Calculated properties

Formula  Case  Theory  Remark  E − EV of amorphous HfO2 for the vertical 0 → -1 transition [eV]  Franck-Condon shift in the final state of the 0 → -1 charge transition [eV]  ΔQ (0/-1) [amu^½ Å]
Al on Hf's site near the interface of amorphous HfO2 on amorphous Al2O3  1.1 Å into the amorphous HfO2 from interface 2, at a site bonded to 6 O  HSE06 hybrid DFT  one site in one model; a metastable level; this method missed its lab check; includes rebonding  3.01  1.95  5.8